crystal & system & method & remark & E$_{seg}$ relative to a substitutional site in bulk NiSi (negative if bound) [eV] \\
\hline
As_Si at the (110) twin boundary of MnP-type NiSi & on the Si site under the strongest compression, 1 solute/0.68 nm² & DFT-r2SCAN & not checked against measurements & 0.28 \\
Si substituting for Ni at the coincidence interface of Pnma NiSi(010) with two sheets of graphene & substituting on the most open Ni site, one antisite atom per 1.13 nm², matched at 4:21 surface cells, rotated by 12.6°, graphene strained by 2.4% and 1% & r2SCAN+rVV10 & not checked against measurements; an idealized interface, with no sites tried inside the graphene; the antisite atom relaxes over 1 Å off that site & -2.20 \\